Bi2GeS2Te2 (No. 44) was studied in DFT (PBE), where its volumetric mass density equals 5.655 g/cm³, its mean nearest-neighbour distance equals 2.709 Å, its unit-cell parameter a equals 5.674 Å, its b equals 6.056 Å, its cell length c equals 13.84 Å and its mean distance between the Bi site and its first-shell neighbors equals 2.994 Å.

Within DFT (PBEsol), CdF8Mg3 (No. 47) is found to have a volumetric mass density of 3.849 g/cm³, a mean nearest-neighbour distance of 2.011 Å, a unit-cell parameter a of 3.149 Å, a b of 6.785 Å, a cell length c of 6.810 Å and a Cd-site bond length averaged over the 6 nearest neighbours of 2.177 Å.